Q: What does r2SCAN+rVV10 give for the etch step ClF3(g) → ClF (near the surface, with no covalent bond to it) + 2 F (each on 1 Ge) (ClF3 breaking its Cl-F bond) on bare Ge(111), with adatoms and rest atoms (2×2) (1.66 nm² cell) (remark: not checked against measurements; no saddle was found)?
A: The activation barrier (from the start of the path) is 0.00 eV.

Task: estimate the HSE06-D3(BJ)//r2SCAN+rVV10 result for the reaction O-TaCl4* + H2 → O-TaHCl3* + HCl (co-reactant's ligand exchange; following O-H* + TaCl5 → O-TaCl4* + HCl; the grafted Ta is bonded to one O and one OH of the surface) on SiO2(101) (α-cristobalite, 4.9 single silanols/nm²) (1.63 nm² cell) (remark: r2SCAN+rVV10 missed its lab check on barriers).
Answer: activation barrier (from the adsorbed state) 1.22 eV, transition-state energy (relative to the separated reactants) 1.10 eV, reverse barrier (from the adsorbed products) 0.23 eV and overall barrier (largest rise from any state to a later one, desorption included) 1.29 eV

Q: What does rev-vdW-DF2//r2SCAN+rVV10 give for the etch step (*Si)SiCl3 + *Si-Cl → *Si-*Si + SiCl4(g), where the two that stay were already bonded before the step (SiCl4 leaving, with a neighbour's Cl; once the site has reacted with 2 Cl2; Ge in place of one of the site's Si neighbours) on dimer-reconstructed Si(100)-(2×1) surface with each dimer atom capped by one Cl (1.18 nm² cell) (remark: r2SCAN+rVV10 missed its lab check on barriers; includes the strain of a crowded layer; other bonds change too)?
A: The activation barrier (from an intermediate) is 0.49 eV and the reverse barrier (from the adsorbed products) is 1.52 eV.

Task: estimate the r2SCAN+rVV10 result for the reaction Si-N-H* + TaCl5 → Si-N-TaCl4* + HCl (next cycle's ligand exchange; following N-H* + SiCl4 → N-SiCl3* + HCl and then N-SiCl3* + NH3 → N-SiCl2(NH2)* + HCl and then N-SiCl2(NH2)* + NH3 → N-SiCl(NH2)2* + HCl and then N-SiCl(NH2)2* + NH3 → N-Si(NH2)3* + HCl; the grafted Si is bonded to one NH of the surface) on β-Si3N4(0001) slab with 6.0 NH2 and 6.0 NH surface sites per nm² (1.50 nm² cell) (remark: this method missed its lab check on barriers; a higher saddle may lie on the way).
Answer: activation barrier (from the adsorbed state) 1.05 eV, transition-state energy (relative to the separated reactants) -0.80 eV, reverse barrier (from an intermediate) 0.41 eV and overall barrier (largest rise from any state to a later one, desorption included) 1.19 eV